Calculated properties

Compound	Space group	System	Functional	Fundamental gap from single-shot GW on top of r²SCAN [eV]	Minimum direct quasiparticle gap within a single spin channel (G_0W_0, r²SCAN starting point) [eV]	Energy separation between spin-up and spin-down conduction band edges from one-shot GW on r2SCAN [eV]	Quasiparticle spin splitting of the VB edge in r²SCAN-based G_0W_0 [eV]
Li2CoSiO4	Pmn21	start: r²SCAN	G0W0@r2SCAN	5.08	5.08	0.00	0.00
orthorhombic NiMnF8	Imm2	start: r²SCAN	G0W0@r2SCAN	3.09	3.21	0.00	0.00